{"compound": "2H-AlN", "system": "Pt_Al center, charge -2, spin 1/2, about C1 symmetry, nucleus: Al with 4 N at 1.82 to 1.90 Å, 3.02 Å from the atom with the most spin", "method": "HSE06", "remark": "the isotropic part lacks core polarization", "principal ²⁷Al hyperfine value (smallest in size) [MHz]": 10.8, "principal ²⁷Al hyperfine value (middle in size) [MHz]": 11.3, "principal ²⁷Al hyperfine value (largest in size) [MHz]": 15.5}
{"compound": "α-Al2O3", "space_group": "R-3c", "system": "Mg on Al's site next to Zr on Al's site, charge +1, spin 1/2, about C1 symmetry, nucleus: Al with 6 O at 1.85 to 1.96 Å, 1.94 Å from the atom with the most spin", "method": "HSE06", "remark": "the isotropic part lacks core polarization", "principal ²⁷Al hyperfine value (smallest in size) [MHz]": -11.7, "principal ²⁷Al hyperfine value (middle in size) [MHz]": -14.1, "principal ²⁷Al hyperfine value (largest in size) [MHz]": -14.2}